DFT results

When a slab model of the monoclinic Hf$_{0.5}$Zr$_{0.5}$O$_{2}$ (011) surface (P21/c, free-standing, 8 cation layers) (38 Å² in-plane cell with alternate Hf and Zr layers, 1 O replaced by 1 × 2 F at each of the two surfaces) is calculated with r2SCAN+rVV10 (remark: not checked against measurements), the surface stress σ$_{s}$ parallel to the 5.11 Å side of the cell (+ tensile, − compressive) is -1.58 N/m, the τ$_{⊥}$ (surface stress normal to the 5.11 Å cell edge, tension positive) is 1.92 N/m and the shear surface stress along the 5.11 Å cell edge (absolute value) is 0.01 N/m.